DFT results

Calculations on an In atom (neighbours O at 2.12, 2.14, 2.16, 2.19, 2.27 and 2.34 Å; nearest metal Zn at 2.89 Å; 4.63 Å from the defect) at an O vacancy holding one H (charge 0; as H on metal; the missing O was bonded to 1 In, 1 Ga and 1 Zn; nearest metals Zn at 1.7 Å, In at 2.1 Å, Ga at 2.5 Å, Zn at 3.2 Å and Zn at 3.5 Å) in a-InGaZnO₄ model prepared by cooling at 270 K/ps with LAK on r²SCAN geometries (remark: not checked against measurements; a learned potential made the glass; the isotropic part lacks core polarization; this form is never the stable one in HSE06) yield an a_iso(¹¹⁵In) of 42.2 MHz, a smallest-magnitude principal value of the ¹¹⁵In hyperfine tensor of 41.6 MHz, an intermediate-magnitude principal value of the ¹¹⁵In hyperfine tensor of 42.0 MHz and a strongest principal hyperfine coupling to the indium-115 nucleus of 43.1 MHz. Calculations on HfO₂ in the orthorhombic Pbcn structure with 3.12% In and 3.12% Nb substitution on the cation sublattice (unstressed, disorder represented by a single Hf₃₀InNbO₆₄ quasirandom cell) with HSE06 on r²SCAN+rVV10 geometries (remark: not checked against measurements) yield a computed VBM–CBM gap (counting any defect levels) of 5.21 eV. With HSE06 on r²SCAN geometries, we obtain for an In atom (bonded to 6 O; 2.72 Å from the defect) at interstitial H (charge -1; as a hydroxyl; nearest metals Ga at 2.5 Å, Ga at 2.6 Å, In at 2.7 Å, In at 2.7 Å and In at 2.8 Å) in amorphous oxide with a metal composition of In:Ga:Zn = 2:1:1 (remark: such values missed their lab check, which had only other elements; a learned potential made the glass; metals trap two of the electrons, and in HSE06 such forms are almost never as stable as charge +1; includes a lasting rearrangement of the glass) a ¹¹⁵In NQCC (C_Q) of 161 MHz. With r²SCAN+rVV10, we obtain for Ti-doped polar orthorhombic Hf₀.₅Zr₀.₅O₂ (Pca2₁) with Ti on 6.25% of cation sites ((111) film, biaxial strain ε = -3%, one quasi-random cation arrangement in a Hf₁₅Zr₁₅Ti₂O₆₄ cell) a Z*(Ti), mean of 5.18 e, a Z*(Hf), mean of 5.27 e, a Z*(Zr), mean of 5.35 e and a Z*(O), mean of -2.65 e. Calculations on the gas-phase reaction Ti(NMe2)2(OiPr)2 → Ti(NMe2)(OiPr)2 + NMe2 with a collision-limit estimate on PBE0-D3(BJ) (remark: not checked against measurements) yield a log10(k∞,max/s⁻¹) at 200 °C of -11.9, a log10(k∞,max/s⁻¹) at 300 °C of -6.3 and a log10(k∞,max/s⁻¹) at 400 °C of -2.3. With r²SCAN on HSE06 geometries, we obtain for a N vacancy defect (Vac_N) in cubic boron nitride (charge +2, spin 1/2, about Td symmetry, nucleus: N with 4 B at 1.49 to 1.61 Å, 1.49 Å from the atom with the most spin, mean of 12 alike) (remark: in a test radical the isotropic part was over 25% off the all-electron value) an isotropic part of the nitrogen-14 hyperfine tensor of 0.47 MHz and a dipolar hyperfine coupling T of ¹⁴N (A∥ = A_iso + 2T) of 1.05 MHz. With PBE0-D3(BJ), we obtain for gaseous cyclo[CHCHCHCHCHCHCHCH] a permanent electric dipole moment of 0.00 D, a HOMO energy level of -6.20 eV, a computed HOMO/LUMO gap, ΔE(H-L) of 4.84 eV, a zero-point energy, E_ZPE of 349.4 kJ mol⁻¹ and a standard entropy S° at 298 K of 324 J/(mol K). With PBEsol ΔSCF on r²SCAN+rVV10 geometries, we obtain for a surface Cu atom (bonded to 8 Cu, and to N of the adsorbate; 0.1 Å above the adsorbate-free surface's top heavy atom) beside intact adsorbed pyridine on clean Cu(100) (adsorbed at an areal density of 0.99/nm²) (remark: its lab check passed, but had no case like this) a Cu 2p3/2 core-level binding energy relative to EF (calibrated against one experimental peak) of 932.58 eV and a Cu 2p3/2 relative binding energy (substrate line set to zero) of -0.23 eV. Calculations on the gas-phase dissociative ionization e⁻ + Bi(OMe) → Bi + OCH3⁺ (rearranged) + 2 e⁻ with CCSD(T)//ωB97X-D3(BJ) (remark: not checked against measurements) yield a thermochemical onset at 0 K of 9.28 eV. Calculations on an O atom (neighbours Ga at 1.83 Å (which has 4 O), Ga at 1.90 Å (5 O), Ga at 1.98 Å (6 O); 2.98 Å from the defect) at an O vacancy holding two H (charge +1; as H2; the missing O was bonded to 3 Ga; nearest metals Ga at 2.2 Å, Ga at 2.2 Å, Ga at 2.5 Å, In at 3.5 Å and Ga at 3.7 Å) in amorphous indium gallium oxide with an atomic In:Ga ratio of 1:5 with LAK on r²SCAN geometries (remark: a learned potential made the glass; it may ionize in a larger cell; this form is never the stable one in HSE06) yield a s-like net spin within the atom's PAW radius of 0.005 electrons and a p-projected spin density integrated over the atomic PAW sphere of 0.031 electrons. With HSE06 on r²SCAN geometries, we obtain for an O atom (bonded to 4 In; 3.25 Å from the defect) at interstitial H (charge -1; as a hydroxyl; nearest metals In at 2.4 Å, In at 2.6 Å, In at 2.7 Å, In at 2.8 Å and Ga at 3.1 Å) in amorphous In-Ga oxide (In:Ga = 2:1) (remark: such values missed their lab check; a learned potential made the glass; metals trap two of the electrons, and in HSE06 such forms are almost never as stable as charge +1) a ¹⁷O quadrupolar coupling constant C_Q of -2.45 MHz. Calculations on the etch step (*Si)2SiCl2 + Cl2(g) → (*Si)SiCl3 + *SiCl (Cl2 breaking the Si-Si back bond; once the site has reacted with 1 Cl2) on Si(111) capped by a monolayer of Cl, one on each topmost Si (A = 1.15 nm² per surface cell) with HSE06-D3(BJ)//r²SCAN+rVV10 (remark: not checked against measurements; a ligand bridges two atoms, which the equation doesn't show; an adsorbed atom starts beneath the surface; includes the strain of a crowded layer; other bonds change too) yield an energy change from the separated reactants to the product of -0.50 eV. Calculations on the etch step HF(g) → F (on 1 Hf) + H (on 1 O) (HF splitting its H-F bond, starting over Hf and O) on hydroxylated monoclinic HfO2(-111), with 2.3 terminal OH, 2.3 bridging OH and 2.3 H2O per nm² (1.31 nm² cell) with r²SCAN+rVV10 yield a change in zero-point energy on adsorption, before reaction of 0.04 eV and a zero-point energy correction to the reaction energy, from separated reactants to product of 0.09 eV. With r²SCAN+rVV10, we obtain for the reaction B-N + H2O → B-OH + H-N of one molecule with one B-N bond in amorphous SiBCN (hydrogen content 8 at.%, cell composition Si₂₈B₂₄N₅₄C₈H₁₀) (at one 1.51 Å bond picked as typical, with the attacked B bonded to 2 N and 1 C, and the leaving N to 1 B and 2 Si at angles of 124° and 140° to the bond, at the transition state) (remark: the glass is a bond-switching model) an imag. freq. (rest of host fixed) of 1195 cm^-1, a B–N distance (attacked atom to leaving atom) of 1.88 Å, a B(attacked)–O(molecule) distance of 1.54 Å, a distance between the O of the molecule and the transferred H of 1.18 Å and a N···H distance (leaving atom to transferred atom) of 1.33 Å. With r²SCAN + defect scattering theory, we obtain for C on the Si site (C_Si) in rhodium monosilicide (Pnma, no. 62) (remark: not checked against measurements; only the initial slope, as a whole at.% may add far less) a Δρ0,avg/c in the dilute limit of 70.0 μΩ cm per at.%, a specific residual resistivity along the a axis (dilute limit) of 154 μΩ cm per at.%, a dρ_0,b/dc (c → 0) of 12.8 μΩ cm per at.% and a c-axis residual resistivity per atomic percent in the dilute limit of 43.4 μΩ cm per at.%. With RPBE on r²SCAN+rVV10 geometries, we obtain for (001)-oriented polar orthorhombic HfO₂ (space group Pca2_1) between short-circuited (111)-oriented copper electrodes (tFE = 8 cation layers, Cu (fcc) strained to the FE, abrupt interfaces, single domain, P referenced to Fm-3m fluorite) (remark: not checked against measurements; the electrode is strained by up to 5.3%) an out-of-plane internal field E_int in the film (positive if parallel to the polarization) of 1.3 MV/cm. With r²SCAN with a full core hole, we obtain for an O atom (of a hydroxyl; neighbours Ga at 1.91 Å (which has 5 O), In at 2.23 Å (6 O), Zn at 2.24 Å (6 O); H at 0.994 Å; 0.99 Å from the defect) at interstitial H (charge +1; as a hydroxyl; nearest metals Ga at 2.3 Å, Zn at 2.5 Å, In at 2.6 Å, In at 2.9 Å and Ga at 2.9 Å) in amorphous oxide with a metal composition of In:Ga:Zn = 1:3:6 (remark: such values missed their lab check; a learned potential made the glass) a chemical shift of the O K absorption edge onset vs. the same atom with the defect absent of 1.93 eV and an O K-edge XANES centroid shift (same atom, with defect minus without) of 1.16 eV. With transition-state theory on ωB97M-V//PBE0-D3(BJ), we obtain for the gas-phase reaction BaEt2 → BaHEt + C2H4 (remark: not checked against measurements; the saddle lies below the separated products) a common logarithm of the unimolecular rate coefficient in the high-pressure limit (s⁻¹), 200 °C of 4.6, a common logarithm of the unimolecular rate coefficient in the high-pressure limit (s⁻¹), 300 °C of 6.2 and a common logarithm of the unimolecular rate coefficient in the high-pressure limit (s⁻¹), 400 °C of 7.3. Calculations on a wurtzite Al₀.₆₇Sc₀.₃₃N(0001) capacitor with short-circuited Mo(110) electrodes (6 cation planes thick, ordered alloy with zigzag chains of the rarer cation, bcc Mo strained to fit the film, abrupt single-domain model, planes counted from the interface that the polarization points away from) with r²SCAN+rVV10 (remark: not checked against measurements) yield a DOS at the Fermi level in cation layer 1 of 0.042 per eV per cation, a DOS at the Fermi level in cation layer 2 of 0.0043 per eV per cation, a DOS at the Fermi level in cation layer 3 of 0.00081 per eV per cation, a DOS at the Fermi level in cation layer 4 of 0.0014 per eV per cation, a DOS at the Fermi level in cation layer 5 of 0.012 per eV per cation and a DOS at the Fermi level in cation layer 6 of 0.056 per eV per cation. With transition-state theory on HSE06-D3(BJ)//r²SCAN+rVV10 with a ωB97M-V cluster correction, we obtain for the etch step (*Ge)GeCl3 + Cl(g) → *Ge• + GeCl4(g) (Cl• breaking the last Ge-Ge back bond; once the site has reacted with 2 Cl2) on Ge(100)-(2×1), with one Cl on each dimer atom (1.28 nm² cell) (remark: r2SCAN+rVV10 missed its lab check on barriers; includes the strain of a crowded layer; semilocal DFT tends to lower or remove radicals' barriers; without the halogen atom's spin-orbit coupling) a common logarithm of the reaction frequency per free site in s⁻¹ at 25 °C, gas supplied at 1 Torr of -0.7, a common logarithm of the reaction frequency per free site in s⁻¹ at 250 °C, gas supplied at 1 Torr of 1.4 and a common logarithm of the reaction frequency per free site in s⁻¹ at 600 °C, gas supplied at 1 Torr of 2.5. With r²SCAN+rVV10 with HSE06 band edges, we obtain for interstitial H (Hᵢ) in hexagonal cadmium(II) sulfide a max. stable charge state q of 1 e and a minimum stable charge q_min of -1 e. With rev-vdW-DF2, we obtain for solid Ti(C8H11)Br3 (C8H11 has SMILES Cc1cc[c-](C)c1C) (molecular crystal, space group P-1, 2 formula units per primitive cell) (remark: this method missed its lab check on differences between like compounds; probably too high, as the crystal has no thermal expansion or disorder) a Δ_subS at 298 K and 1 bar of 206 J/(mol K). Calculations on the gas-phase dissociative electron attachment e⁻ + c-Si5H10 → H9Si5 (SMILES [SiH]1[SiH2][SiH2][SiH2][SiH2]1) + H⁻ (parent molecule: cyclopentasilane) with ωB97M-V//ωB97X-D3(BJ) (remark: not checked against measurements) yield a thermochemical onset at 0 K of 2.90 eV. With ωB97M-V//ωB97X-D3(BJ), we obtain for the gas-phase dissociative electron attachment e⁻ + Mn(MeCp)(CO) → Mn(CO)⁻ + MeCp (remark: not checked against measurements; spin-contaminated) a thermochemical onset at 0 K of 2.58 eV. Calculations on a Si dangling bond (back-bonded to two Ge and one O) near the HfO₂/SiO₂/Si₀.₇₅Ge₀.₂₅(001) interface with Si₀.₇₅Ge₀.₂₅ strained to Si (0.4 Å into the Si0.75Ge0.25 from interface 4, the lower (001) face of Si0.75Ge0.25 against SiO2, total charge 0, reaction: Si• + HCl → Si-Cl + H) with RPBE (remark: one path at one site in one model; the released atom ends up bonded, not free; not checked against measurements) yield a barrier for the forward reaction of 0.69 eV. Calculations on gaseous GeH3I (name: iodogermane) with PBE0-D3(BJ)//ωB97X-D3(BJ) yield a vertical ionization energy of 9.49 eV. With HSE06 on r²SCAN geometries, we obtain for a Zn atom (bonded to 4 O at 1.94 to 2.09 Å) in amorphous oxide with a metal composition of In:Ga:Zn = 1:1:2 (quenched, defect-free, sample ID 2) (remark: such values missed their lab check; a learned potential made the glass) a C_Q (e²qQ/h) of ⁶⁷Zn of 30.9 MHz. With HISS, we obtain for an As dangling bond (backed by one As, one Ga and one In) near the interface of Al2O3 on As-terminated In0.5Ga0.5As(001) (1.3 Å into the In0.5Ga0.5As from interface 1, the upper As-terminated (001) face of In0.5Ga0.5As against Al2O3, total charge 0, reaction: As-H → bare As + H in a nearby bond) (remark: one path at one site in one model; the bonds that change differ from those named; not checked against measurements) a total-energy change from initial to final state of 0.53 eV. Calculations on the gas-phase reaction ZrCp2(OiPr)2 → ZrCp2H(OiPr) + Me2CO with ωB97M(2)//PBE0-D3(BJ) (remark: not checked against measurements) yield an enthalpy of activation at 298 K (one step) of 201.7 kJ mol⁻¹. Calculations on interstitial O (Oᵢ) in wurtzite aluminium nitride (P6₃mc, no. 186) (charge -2, atom: N with 4 Al at 1.82 to 1.96 Å, 2.4 Å from the defect) with DFT-r2SCAN yield a N Bader charge q (ground state) of -2.38 e and a defect-induced change in the Bader charge on nitrogen of 0.02 e. With LAK on r²SCAN geometries, we obtain for boron-doped germanium (Fd-3m) with a substitutional dopant concentration of 6.8×10²⁰ cm⁻³ (1.56 at.%) (periodic dopants in charge state q = 0, undoped lattice parameters from r2SCAN, w/o SOC, CB edge taken as Ec(L)) (remark: the same calculation in HSE06 missed its lab check) a shift of the absorption edge to higher energy of 0.550 eV, a hole conductivity effective mass of 0.300 m₀ and an ωp (unscreened) of 1.77 eV. Calculations on the (501) surface of Al (Fm-3m) (unreconstructed, vicinal to (100)) with DFT-PBEsol (remark: not checked against measurements) yield a surface energy σ of 1.17 J/m^2. In the lab, Al (Fm-3m) shows a mean surface energy of 0.98 J/m² (solid-vapor surface).